Computed values

Within PBEsol, SrCeH6 (R-3m) is found to have a total magnetic moment per atom of 0.0 Bohr magnetons per atom.

monoclinic Fe1 Ge2 Ni1 O6 (C2/c) was studied in r2SCAN, where its total magnetic moment per atom equals 0.2 Bohr magnetons per atom.